Computed values

crystal & space group & case & method & Bader charge on Na for defect charge state q = +1 [e] \\
\hline
MgZnSe2 & P-4m2 & interstitial Na, an ordered alloy & r²SCAN+rVV10 & 0.81 \\